Within HSE06, GeO2 (space group Pbca) (on the lattice of TiO2) is found to have a computed smallest direct gap of 2.832 eV. In experiments on unstrained GeO2 (rutile, P42/mnm), the band gap is 4.68 eV.
ordered In0.8Al0.2P0.2As0.8 (space group R3m) was studied in HSE06, where its lowest optical phonon at the zone centre (negative if imaginary) equals 36.22 cm⁻¹.